Calculations on a neutral native calcium interstitial (Ca_i) in Ca2 Ga1 Pt4 Zn3 (P-4m2) (30-atom cell, from the pure elements) with r²SCAN yield an E_f of 2.22 eV.